Computed values

1. BrF₃ in Cmc2₁: r²SCAN+rVV10 electron effective mass along [001] 1.5 m0, electron effective mass along b 2.4 m0, electron mass parallel to the a-axis 4.3 m0
2. Sc₂ZrAs₃ in Pnma: r²SCAN resistivity–mean free path product along the worst axis 26.1 ×10⁻¹⁶ Ω m²
3. Li2Ag2MgF6 in C2/m: r²SCAN+SOC SOC-induced valence-band spin splitting 0.00 meV, α (VB spin splitting) 0.00 eV Å, SOC-induced conduction-band spin splitting 0.00 meV, conduction-band spin-splitting coefficient α 0.00 eV Å
4. Tl₃ErTm₂Te₆ in C2/m: r²SCAN+rVV10 electron mass parallel to the a-axis 0.37 m0, electron effective mass along b 0.37 m0, out-of-plane (⊥ ab) electron effective mass m* 3.1 m0
5. ordered Ba₂Sb₀.₅P₀.₅ in P4/mmm: r²SCAN+rVV10 intraband plasma frequency 2.23 eV, root mean square (RMS) electron velocity on the Fermi surface 4.06 ×10⁵ m/s, ρλ 41.0 ×10⁻¹⁶ Ω m², smallest principal plasma frequency 2.18 eV, largest intraband plasma frequency 2.31 eV, ρλ product along the best axis 40.2 ×10⁻¹⁶ Ω m²
6. YCu₂Al₃ in P6/mmm: r²SCAN elastic constant C11 198 GPa, elastic constant C12 51.8 GPa, elastic constant C13 64.3 GPa, elastic constant C33 223 GPa, elastic constant C44 87.6 GPa
7. BaSe₂S in Cc: r²SCAN+rVV10 nearest-neighbour Se–S distance 2.27 Å, nearest-neighbour Ba–S distance 3.23 Å
8. CsNpSe₂ in P6₃/mmc: r²SCAN+rVV10 main component Vzz of the EFG tensor at Cs -13.6 ×10²¹ V/m², asymmetry parameter of the electric field gradient at Cs 0.01, Cs NQCC (absolute value) 1.13 MHz, highest pure quadrupole resonance frequency of cesium 0.241 MHz, main component Vzz of the EFG tensor at Se -0.35 ×10²¹ V/m², asymmetry parameter of the electric field gradient at Se 0.30